Calculated properties

crystal  space group  theory  volume [A^3/atom]
cubic CdCu₂Zr  Fm-3m  PBE  16